Y4CoPtPd [P2/m]; r2SCAN meta-GGA; mean distance from the Pt site to its 11 nearest neighbours 3.100 Å